{"formula": "Si(100)-(2×1) with coadsorbed OH and H (one pair per dimer, all OH along one edge of the dimer row)", "case": "band of the bend of OH bonded to Si (3 modes per cell) at the reacting site before the step O-H* + HfCl4 → O-HfCl3* + HCl, 1.2 nm² surface cell", "xc": "r²SCAN+rVV10", "ν̃_harm of the band's lowest-wavenumber component [1/cm]": 875, "ν̃_harm of the band's highest-wavenumber component [1/cm]": 909, "ν̃_harm (E ⊥ surface) [1/cm]": 893, "ω_harm (E ∥ surface) [1/cm]": 901}